| formula | symmetry | case | functional | remark | result |
|---|---|---|---|---|---|
| gas-phase reaction SnCl2(PMe3) → SnCl2 + PMe3 | - | - | a collision-limit estimate on r²SCAN-D4//PBE0-D3(BJ) | not checked against measurements | upper limit of log10 k∞ (k∞ in s⁻¹) at 200 °C 5.6; upper limit of log10 k∞ (k∞ in s⁻¹) at 300 °C 7.8; upper limit of log10 k∞ (k∞ in s⁻¹) at 400 °C 9.3 |
| NiAl | #221 | in tension along [111], other stresses relaxed | RPBE | not checked against measurements; in r2SCAN an instability sets in before the peak | engineering tensile strain at peak stress 25 % |
| AlMe2F adsorbed on hydroxylated α-Al2O3(0001), with 15.3 bridging OH per nm² | - | coverage 0.73 per nm², intact | r²SCAN+rVV10 | - | net atoms-in-molecules (Bader) charge on the adsorbate 0.02 e; vacuum-level change caused by the adsorbate 0.77 eV |
| Σ31 (651)[-111] symmetric tilt grain boundary in bcc Nb | - | - | r²SCAN + Landauer transport | this method missed its lab check; may depend on the cell's size | specific resistance 0.482 fΩ m²; mean electron reflectance 47.4 %; area-normalised Landauer conductance, G/A 0.9836 ×10¹⁵ S/m² |